DFT results

Q: What does r2SCAN+rVV10 give for actinium tribromide (P6_3/m, hexagonal)?
A: The energy of formation is -2.4 eV per atom.

Q: What does r2SCAN with spin–orbit coupling give for holes in SrB2S4 (P2_1/c, monoclinic)?
A: The highest power factor over relaxation time (300 K) is 13 ×10¹⁰ W/(m K² s), the highest power factor over relaxation time (600 K) is 18 ×10¹⁰ W/(m K² s) and the highest power factor over relaxation time (900 K) is 19 ×10¹⁰ W/(m K² s).